Within PET-OMAD-S (machine-learned potential), Y2SiSe (R-3m) is found to have a softest optical mode frequency at q = 0 (negative if unstable) of 137.2 cm^-1.
Si5C (I-4m2) was studied in r²SCAN, where its mean density of states in a window of roughly ±0.2 eV centred on E_F equals 0.033 states/eV per atom.
Au5Cu (P4/mmm) was studied in HSE06, where its softest optical mode frequency at q = 0 (negative if unstable) equals 37.20 cm^-1.
HfTiBS (R3m) was studied in GGA-PBEsol, where its elastic stiffness constant C13 equals 89.07 GPa, its elastic stiffness constant C33 equals 320.8 GPa, its elastic stiffness constant C44 equals 136.2 GPa, its polarization-averaged intraband plasma energy equals 3.671 eV, its ab-plane unscreened plasma frequency equals 4.205 eV and its intraband plasma frequency ω_p (E ∥ c) equals 2.254 eV.
ordered CdS0.25Se0.75 (Pmn2_1) was studied in Stillinger-Weber (force field), where its softest optical mode frequency at q = 0 (negative if unstable) equals 76.42 cm^-1.
Within r²SCAN, MgSn3O4 (Amm2) is found to have a hole eff. mass (directional harmonic avg.) of 0.774 m₀.
Fr2ZnTe2 (Ibam) was studied in GGA-PBEsol, where its arithmetic mean of the Voigt and Reuss shear moduli equals 5.84 GPa, its Hill-averaged Young's modulus equals 15.61 GPa, its ν (Hill average) equals 0.336, its isotropic aggregate V_P equals 1.994 km/s and its aggregate shear-wave velocity V_S equals 0.991 km/s.
HgIn4As4Se (R3m) was studied in HISS, where its m_e* equals 0.04 m₀.
CuHg2GaS4 (I-4) was studied in GGA-PBEsol, where its computed energy band gap equals 0.0 eV.
BaNiZnAl2 (I4mm) was studied in HISS, where its computed energy band gap equals 0.0 eV.
Within r²SCAN, ordered Hg0.25Zn0.75S (Cm) (remark: without LO-TO splitting) is found to have a maximum zone-center phonon frequency (no LO-TO splitting) of 332 cm^-1.
Within HSE06, ordered Cs0.25Rb0.5K0.25H (P4/mmm) (remark: doubtful: the cell and its end members may not have kept one structure) is found to have an energy relative to the composition-weighted average of Rb3KH4 and Cs3KH4 in their Pm-3m forms of 7.947 meV/atom.